Simulation summary

| Crystal | Symmetry | Functional | Result |
|---|---|---|---|
| Ca2Fe9O13 | C2/m | r²SCAN+U | mean Bader charge on calcium atoms 1.57 e; mean Bader charge on iron atoms 1.63 e; mean Bader charge on oxygen atoms -1.37 e |
| Zr2Rh4Pd2B | I4/mmm | r2SCAN | DOS at EF 0.48 per eV per atom |
| AgCl6EuK2 | R-3m | r²SCAN+rVV10 | per-atom electron population of the occupied K(3p) states 6.0; band center ε_3p − EF of occupied K states -13.20 eV; per-atom electron population of the occupied Ag(4d) states 9.8; band center ε_4d − EF of occupied Ag states -2.27 eV; per-atom electron population of the occupied Eu(5d) states 1.7; per-atom electron population of the occupied Eu(4f) states 6.4 |
| Fr6OPo2 | P-3m1 | r²SCAN+rVV10 | zz component of the Fr electric-field-gradient tensor in its principal axis system 24.7 ×10²¹ V/m²; ηQ(Fr) 0.95; zz component of the Po electric-field-gradient tensor in its principal axis system -0.90 ×10²¹ V/m²; ηQ(Po) 0.00; zz component of the O electric-field-gradient tensor in its principal axis system 1.24 ×10²¹ V/m²; ηQ(O) 0.00 |
| Rh4AgGa5 | P4/mmm | r2SCAN | modulus of elasticity in shear 43.3 GPa; elastic modulus 119 GPa; Poisson's ratio 0.38; crystallographic density Dx 10.1 g/cm3; bulk modulus B 159 GPa; universal anisotropy index A^U 0.46 |
| O12YZr5 | P1 | r2SCAN | effective density of states in the valence band at room temperature 1.3e+20 cm⁻³; ΔE to next VB (same spin) 0.11 eV; magnitude of the VBM offset between spin channels 0.07 eV |
| As3La2PPt4 | P-4m2 | HSE06 | computed Eg 0.00 eV |
| CrB-type BNb | Cmcm | r2SCAN | zz component of the Nb electric-field-gradient tensor in its principal axis system 2.48 ×10²¹ V/m²; ηQ(Nb) 0.11; absolute value of eQV_zz/h at the niobium nucleus 19.2 MHz; Nb NQR frequency ν_NQR (highest line) 3.19 MHz; zz component of the B electric-field-gradient tensor in its principal axis system 0.27 ×10²¹ V/m²; ηQ(B) 0.97 |